transition-state theory on rev-vdW-DF2//r2SCAN+rVV10 run on bare W(110), (cyclopentadienyl)tris(dimethylamido)hafnium adsorbed on a full inhibitor layer of octylphosphonic acid (bound by OctPO3H2 → PC8H18O3* + ½ H2; 5.4 per nm²), less one molecule per cell,, 1.48 nm² cell, gas at 10 Pa (remark: not checked against measurements; the reference layer relaxed to a lower form; with estimated vibrations) finished: log10 of the fractional coverage of physisorbed or chemisorbed intact molecules in equilibrium with the gas at 250 °C, not counting reactions = -10.2
transition-state theory on r2SCAN+rVV10 run on a-SiO2 (4.1 OH/nm²), MoCl5 adsorbed on a full inhibitor layer of (dimethylamino)trimethylsilane (bound by SiMe3(NMe2) + H* → SiC3H9* + C2H7N; 2.8 per nm²), surface cell area 1.45 nm², p = 10 Pa (remark: not checked against measurements; one patch of a glass that a learned potential made; the slab has a lower form; with estimated vibrations) finished: log10 of the fractional coverage of physisorbed or chemisorbed intact molecules in equilibrium with the gas at 400 °C, not counting reactions = -9.3